{"formula": "Co₇Ti₃", "sg": "C2/m, #12", "case": "at 10 GPa", "xc": "r2SCAN meta-GGA", "volume [Å³ per atom]": 11.0}
{"formula": "Ga₅InB₂As₈", "sg": "R3m, #160", "xc": "GFN1-xTB (tight binding)", "volume [Å³ per atom]": 21.3}
{"formula": "HgCd₂Mg₂Te₅", "sg": "Cm, #8", "case": "-1% biaxial strain in the (001) plane", "xc": "DFT (PBEsol)", "volume [Å³ per atom]": 33.7}
{"formula": "CaLaSe2", "sg": "P4/mmm", "case": "-1.5% biaxial strain in the (001) plane", "xc": "HSEsol+SOC", "volume [Å³ per atom]": 25.8}